Calculated properties

| Compound | Case | Functional | Remark | Mean bond distance of the stretching bonds [angstrom] |
|---|---|---|---|---|
| hydroxylated α-cristobalite SiO2(101) (single silanols, 4.9 OH/nm²) | band of the Si-O stretch of O bonded to Mo and Si (mixed with the Mo-O stretch of O bonded to Mo and Si; rock of CH3 bonded to C; one mode per cell) at the reacting site after the step O-MoCl4* + AlEt3 → O-MoEtCl3* + AlEt2Cl (earlier: MoCl5 binds at O-H and loses Cl as HCl), simulation cell of 1.6 nm² | GGA-PBEsol | another conformer than in r2SCAN+rVV10; the product may have lower forms | 1.673 |